Calculated properties

Task: estimate the DFT-PBEsol result for BeGeP2 (space group I-42d, #122) (-3% [001] uniaxial strain).
Answer: avg. transverse strain εT 0.872 %

Task: estimate the DFT-PBEsol result for SnSi4C5 (space group P3m1) (+3% uniaxial strain along [1-100]).
Answer: avg. transverse strain εT -0.454 %

Task: estimate the DFT-PBEsol result for Sn3PtS7Se (space group R3m, #160) (-0.5% [0001] uniaxial strain).
Answer: avg. transverse strain εT 0.110 %

Q: What does DFT (r2SCAN) give for CaBe2As2 (space group P-3m1) (+1% uniaxial strain along [0001])?
A: The avg. transverse strain εT is -0.170 %.

Q: What does DFT-PBE give for Ga7P4As2Sb (space group R3m) (+1.5% uniaxial strain along [0001])?
A: The avg. transverse strain εT is -0.256 %.

Q: What does DFT-PBEsol give for InAl3C3 (space group P-6m2, #187) (-0.75% [1-100] uniaxial strain)?
A: The avg. transverse strain εT is 0.253 %.

Q: What does DFT-PBEsol give for TlCu4Se3 (space group P4/mmm, #123) (-2% [001] uniaxial strain)?
A: The avg. transverse strain εT is 0.817 %.

Q: What does DFT-PBEsol give for β-Si3N4 (-1% [0001] uniaxial strain)?
A: The avg. transverse strain εT is 0.192 %.

Q: What does DFT-PBEsol give for Cd2Zn2S3Se (space group P3m1, #156) (+2.4% [1-100] uniaxial strain)?
A: The avg. transverse strain εT is -0.760 %.

Q: What does DFT-PBEsol give for ScTaSbP (space group P-6m2, #187) (+2.4% [1-100] uniaxial strain)?
A: The avg. transverse strain εT is -0.814 %.

Task: estimate the DFT-PBEsol result for InGaAlN3 (space group P3m1, #156) (+3.6% [11-20] uniaxial strain).
Answer: avg. transverse strain εT -0.965 %

Q: What does DFT-PBEsol give for InAlO3 (space group R3c, #161) (+0.75% [1-100] uniaxial strain)?
A: The avg. transverse strain εT is -0.222 %.

Q: What does DFT-PBE give for α-K2CO3 (space group P63/mmc, #194) (-1.5% [0001] uniaxial strain)?
A: The avg. transverse strain εT is 0.325 %.

Task: estimate the DFT (r2SCAN) result for HfV4C3 (space group P63/mmc, #194) (+2% [0001] uniaxial strain).
Answer: avg. transverse strain εT -0.387 %

Q: What does DFT-PBEsol give for Co3Ge2S2 (space group R-3m, #166) (-2.4% [0001] uniaxial strain)?
A: The avg. transverse strain εT is 0.740 %.

Task: estimate the DFT-PBE result for TiMoCN (space group P3m1, #156) (+0.5% [0001] uniaxial strain).
Answer: avg. transverse strain εT -0.189 %

Q: What does DFT-PBEsol give for TiTaW2 (space group P-3m1, #164) (-1% [11-20] uniaxial strain)?
A: The avg. transverse strain εT is 0.345 %.

Q: What does DFT-PBE give for ordered W0.5Mo0.5N (space group P3m1, #156) (+1% [11-20] uniaxial strain)?
A: The avg. transverse strain εT is -0.306 %.

Q: What does DFT-PBEsol give for Cd3Ga2O6 (space group R3m, #160) (-1.5% [11-20] uniaxial strain)?
A: The avg. transverse strain εT is 0.685 %.

Task: estimate the DFT-PBE result for InBi (space group P4/nmm, #129) (-2.4% [001] uniaxial strain).
Answer: avg. transverse strain εT 0.675 %

Task: estimate the DFT-PBEsol result for wurtzite CdTe (space group P63mc) (+1% uniaxial strain along [1-100]).
Answer: avg. transverse strain εT -0.338 %

Task: estimate the DFT-PBE result for beta-Ge3N4 (space group P63/m, #176) (-2% [0001] uniaxial strain).
Answer: avg. transverse strain εT 0.391 %

Task: estimate the DFT-PBE result for Hf3NbO8 (space group I-42m) (-1.5% uniaxial strain along [001]).
Answer: avg. transverse strain εT 0.168 %

Q: What does DFT-PBEsol give for ScCu2PS2 (space group I4/mmm, #139) (-2% [100] uniaxial strain) (remark: doubtful)?
A: The avg. transverse strain εT is 0.682 %.

Task: estimate the DFT-PBEsol result for NaYPd10 (space group P6/mmm, #191) (+1.6% [0001] uniaxial strain).
Answer: avg. transverse strain εT -0.467 %

Task: estimate the DFT-PBEsol result for Al3As2Sb (space group P3m1) (-0.75% uniaxial strain along [0001]).
Answer: avg. transverse strain εT 0.168 %

Q: What does DFT-PBE give for CoNi4Si10 (space group R-3m, #166) (-2% [0001] uniaxial strain)?
A: The avg. transverse strain εT is 0.504 %.

Task: estimate the DFT-PBE result for LiPtF6 (space group R-3, #148) (+0.5% [0001] uniaxial strain).
Answer: avg. transverse strain εT -0.208 %

Q: What does DFT-PBEsol give for Zr3Cu4Ge2 (space group P-62m, #189) (+2% [1-100] uniaxial strain)?
A: The avg. transverse strain εT is -0.594 %.

Q: What does DFT-PBEsol give for CuAu-ordered In0.5Ga0.5Sb (space group P-4m2, #115) (-2% [110] uniaxial strain)?
A: The avg. transverse strain εT is 0.701 %.

Task: estimate the DFT-PBEsol result for ZnGeN2 (space group R3m, #160) (+2% [0001] uniaxial strain).
Answer: avg. transverse strain εT -0.382 %

Task: estimate the DFT-PBEsol result for Ru3Co3Ni (space group R3m, #160) (+1.5% [0001] uniaxial strain).
Answer: avg. transverse strain εT -0.269 %